Calculated properties

[r²SCAN with half a core hole] amorphous ternary oxide containing indium and zinc in a mole ratio of 1 to 1, O atom (neighbours Zn at 1.97 Å (which has 4 O), In at 2.09 Å (4 O), In at 2.16 Å (6 O), Zn at 2.23 Å (4 O); 2.84 Å from the defect) at an O vacancy (charge 0; the missing O was bonded to 3 In; nearest metals In at 2.0 Å, In at 2.3 Å, In at 2.6 Å, Zn at 3.2 Å and Zn at 3.3 Å), 1 eV broadening, energy scale calibrated to ZnO's measured peak (remark: such values missed their lab check; a learned potential made the glass; it may ionize in a larger cell): oxygen K-edge XAS onset (0.25 Mb cross-section threshold) = 530.72 eV, O K-edge XAS intensity-weighted average energy (IWAE, 528–548 eV) = 538.46 eV, E_peak (O K-edge XAS, peak 1 of 3) = 534.6 eV, position of the 2nd of 3 oxygen K-edge absorption peaks = 539.9 eV, O K-edge absorption peak energy (3rd of 3 peaks) = 544.2 eV
[DFT (r2SCAN)] amorphous Ga-Zn oxide (Ga:Zn = 1:2), O atom (bonded to 2 Ga and 2 Zn; 4.00 Å from the defect) at an O vacancy holding one H (charge +1; as H on metal; the missing O was bonded to 1 Ga and 2 Zn; nearest metals Ga at 1.7 Å, Zn at 2.0 Å, Zn at 2.1 Å, Ga at 3.0 Å and Zn at 3.4 Å) (remark: not checked against measurements; a learned potential made the glass; without the cell's charged background, about 0.2 eV higher per unit of positive charge; with the core hole its sign may differ): initial-state O 1s core-level shift (CLS) from the mean O binding energy in the defect-free film = 0.57 eV, O 1s binding energy shift without final-state effects, relative to the same atom in the absence of the defect = 0.18 eV
[PBEsol on HSE06 geometries] zircon (ZrSiO4), N–P complex (N_O–P_Si), charge +1, spin 1/2, about Cs symmetry, nucleus: O with 1 P at 1.54 Å and 2 Zr at 2.20 to 2.42 Å, 2.43 Å from the atom with the most spin: ¹⁷O Fermi contact term = 0.97 MHz, electron–nuclear dipolar coupling constant T for ¹⁷O (A∥ = A_iso + 2T) = -4.81 MHz, electric quadrupole interaction constant eQV_zz/h of O-17 = -4.77 MHz, Voronoi spin population of the atom = 0.028 electrons
[PBEsol ΔSCF on r²SCAN+rVV10 geometries] hydroxylated α-Al2O3(0001), with 15.3 bridging OH per nm², Br atom (bonded to Ga; accepting 2 H bonds from O; one of 3 alike) of intact adsorbed GaBr3, coverage 0.73 per nm² (remark: not checked against measurements): Br 3d5/2 binding energy shift relative to Br bonded to Ga in gas-phase GaBr3 = -2.40 eV
[HISS] alpha-quartz SiO2 in P3221, Al on Si's site next to a vacancy of O, net spin 0 μB at charge +1 and 1 μB at charge 0, in a metastable form at charge +1 (remark: it has rearranged away from the named sites; one charge is never the lowest (negative U); this method missed its lab check): (0/+) charge transition level above the VBM = 4.49 eV, (0/+) charge transition level below the CBM = 4.48 eV
[HSE06 ΔSCF] SiO2 on the {0001} faces of 4H-SiC, O atom (bonded to 2 Si at 1.59 to 1.60 Å with an angle of 133°; 3.0 Å from the defect's centre; 1.8 Å into the amorphous SiO2 from the interface at the C face (000-1) of 4H-SiC) at a C dangling bond (backed by three Si) with added F (charge 0; 0.2 Å into the 4H-SiC from the interface at the C face (000-1) of 4H-SiC) in a stack (remark: atoms' shifts narrowly missed their lab check; one small model of the interface): O 1s core-level shift (CLS) referenced to the same atom in the defect-free cell = -0.21 eV
[r²SCAN+rVV10 on rev-vdW-DF2 geometries] 4H-SiC(0001), with one OH on each top Si atom, ordered monolayer of the aminosilane C8H21NSi (O-H* + R-SiMe2(NMe2) → O-SiMe2R* + HNMe2, R = butyl), 2.44 molecules per nm², 1 per cell (remark: this kind of calculation missed its lab check; on the hexagonally stacked one of this polytype's two terraces; such changes were mostly too negative; the uncoated slab has two close forms, which differ in work function): ΔWF upon coating (vacuum-level offset, band bending not included) = -0.23 eV
[PBEsol ΔSCF on HSE06 geometries] layer of SiO2 on top of Si3N4, N atom (bonded to 1 H at 1.03 Å and 3 Si at 1.81 to 2.06 Å; 4.8 Å from the defect's centre; 3.2 Å into the amorphous Si3N4 from the other interface) at an N vacancy (charge +1; 5.8 Å into the amorphous Si3N4 from the interface) in a stack (remark: atoms' shifts narrowly missed their lab check; one small model of the interface; atoms move off their sites; a lower structure may be missing): N 1s chemical shift from the average binding energy in the bulk-like region of the amorphous Si3N4 in the absence of the defect = 2.30 eV, initial-state N 1s CLS vs. the mean line of the defect-free a-Si3N4 interior = 2.45 eV, core-hole screening part of the nitrogen 1s XPS peak shift from the mean position inside the defect-free amorphous Si3N4 layer = -0.15 eV
[r²SCAN+rVV10] Sr adatom on free-standing graphene with a F-passivated six-atom pore (one ring missing), one F on each of the 6 rim atoms, at the transition state for passing through: sheet distortion energy (E_dist) = 3.70 eV
[r²SCAN ΔSCF on r²SCAN+rVV10 geometries] OH-terminated anatase TiO2(001) (4.7 terminal OH nm⁻²), surface Ti atom (bonded to 5 O, and to S of the adsorbate; 1.6 Å below the adsorbate-free surface's top heavy atom) beside intact adsorbed HexSH, coverage 0.78 per nm² (remark: its lab check passed, but had no case like this; the real surface's full reconstruction is left out; less sure for a transition metal in a compound): Ti 2p3/2 BE shift from the substrate signal = -0.18 eV, Ti 2p3/2 BE shift from the substrate line (initial-state part only) = -0.25 eV, core-hole screening contribution to the Ti 2p3/2 BE shift relative to the substrate signal = 0.07 eV
[PBEsol on HSE06 geometries] wurtzite AlN in P63mc, Hf on Al's site next to a vacancy of N, charge -1, spin 1/2, about C1 symmetry, nucleus: Al with 4 N at 1.87 to 1.90 Å, 3.32 Å from the atom with the most spin (remark: the isotropic part lacks core polarization): ²⁷Al Fermi contact coupling A_iso = 10.5 MHz, ²⁷Al anisotropic hyperfine constant b (A∥ = a + 2b) = 0.68 MHz
[DFT (r2SCAN)] Sc/H co-substituted polar orthorhombic ZrO2, Sc at 3.12% of the cation sublattice and H at 1.56% of the anion sublattice, stress-free, one quasi-random Zr31ScO63H cell (remark: not checked against measurements): computed energy gap (counting any defect levels) = 4.37 eV
[DFT (r2SCAN)] amorphous ternary oxide containing gallium and zinc in a mole ratio of 2 to 1, O atom (bonded to 3 Ga; 3.38 Å from the defect) at interstitial H (charge +1; as a hydroxyl; nearest metals Zn at 2.3 Å, Ga at 2.4 Å, Zn at 2.8 Å, Ga at 3.0 Å and Ga at 3.1 Å) (remark: such values missed their lab check; a learned potential made the glass): ¹⁷O QCC (C_Q) = 6.38 MHz, quadrupolar asymmetry = 0.21
[G0W0 from r²SCAN + r²SCAN relaxation energies] InAl3P4 in P-43m, No. 215, B at an interstitial site (B_i), an ordered alloy (remark: a lower state may be missing; a charge may not be stable; the host's gap may be too narrow; not converged with the cell's size; not checked against measurements): (+/2+) charge transition level above the VBM = 0.49 eV
[harmonic transition-state theory on r²SCAN+rVV10//rev-vdW-DF2] dissociation of adsorbed HCOOH into adsorbed COOH and H on CO-precovered Ru(10-15) (8.9 CO per nm²), 1.35 nm² cell (remark: the same calculation in rev-vdW-DF2 missed its lab check on clean surfaces' barriers; the barrier may be too high, as the path starts above the reactants' lowest state; the layer rearranges into a higher form than its reference, and a lower one may exist; the search may have missed a lower arrangement of the layer; any barrier to entering the layer is left out): log10 of the unblocked reaction probability per gas-surface encounter at 300 °C (no blocking by the layer) = 0.0
[r²SCAN-D4//ωB97X-D3(BJ)] gas-phase ligand exchange via proton transfer Al(CH3)2Cl + (CH3)3CNH2 → Al((CH3)3CNH)(CH3)Cl + CH4: reaction enthalpy ΔHr (298 K) = -96.4 kJ/mol
[DD-RSH-CAM] 2H-MoTe2 in P63/mmc, interstitial Na (remark: a lower state may be missing; this method missed its lab check): highest stable charge state = 1 e, lower end of the stable charge-state range = 0.00 e
[RPBE] carbon diffusion along the CSL heterointerface of Ru(0001) and N-terminated TiN(111), matched at 16:13 surface cells, rotated by 13.9°, TiN strained by 0.3% and 0.3% (remark: the same calculation in r2SCAN missed its lab check; an idealized interface): E(substitutional C) − E(most stable C state there) = 0.01 eV, E(C_i) − E(most stable C state there) = 0.00 eV
[r²SCAN ΔSCF] monoclinic HfO2(001) film with Ti3AlC(001) top and bottom electrodes, Hf atom (bonded to 7 O at 2.02 to 2.32 Å; bonded to the added O; 3.0 Å into the monoclinic HfO2(001) from the electrode's outer plane) at interstitial O (1.9 Å into the monoclinic HfO2(001) from the electrode's outer plane) in a stack (remark: atoms' shifts narrowly missed their lab check; one small model of the interface; the stack's own moments are left out; without the defect, a final state screened by an electron from the metal, up to 1 eV under the poorly screened one; a final state screened by an electron from the metal, up to 1 eV under the poorly screened one; the frozen core made Hf's shifts 21% too large in test molecules): Hf 4f core-level shift (CLS) referenced to the same atom in the defect-free cell = 0.18 eV
[r²SCAN on HSE06 geometries] MgO in Fm-3m, Sc on Mg's site next to Ti on Mg's site, charge +1, spin 1, about C2v symmetry, nucleus: O with 5 Mg at 2.08 to 2.12 Å and 1 Ti at 2.16 Å, 2.16 Å from the atom with the most spin, mean of 2 alike: Voronoi spin population of the atom = 0.036 electrons
[rev-vdW-DF2] clean Mo(110) surface, band of the rock of CH3 bonded to C (mixed with the wag of CH2 bonded to C and Zn; the 2nd highest in wavenumber of 5 such; one mode per cell) at the reacting site after the step ZnEt2 → ZnEt* + Et*, 1.1 nm² cell (remark: such values missed their lab check in r2SCAN+rVV10; the product may have lower forms): harmonic frequency ω = 1109 cm^-1
[a collision-limit estimate on PBE0-D3(BJ)] gas-phase reaction Y(SiH3)Cl2 → YCl2 + SiH3 (remark: not checked against measurements): maximum possible log10 k∞ at 400 °C, k∞ in s⁻¹ = -0.7
[DFT (r2SCAN)] O vacancy with added N near the amorphous HfO2/amorphous InGa3Zn2O8 interface, 5.8 Å into the amorphous HfO2 from interface 1 (remark: one site in one model; shallow levels aren't counted; the defect moves or rebonds away from this site; includes a wider rearrangement of the stack; a more oxidized form may be more stable): thermodynamically stable charge state with EF at the valence band maximum of amorphous InGa3Zn2O8 = 5 e
[LAK on r²SCAN geometries] amorphous mixed oxide of indium, gallium and zinc in the atomic proportions 3:2:1, O atom (bonded to 1 In, 1 Ga and 1 Zn; 2.95 Å from the defect) at interstitial H (charge -1; as H on metal; nearest metals Zn at 1.6 Å, In at 1.9 Å, In at 2.8 Å, Ga at 3.1 Å and In at 3.4 Å) (remark: such values missed their lab check; a learned potential made the glass; usually not the lowest form at this charge; includes a lasting rearrangement of the glass): ¹⁷O QCC (C_Q) = 5.08 MHz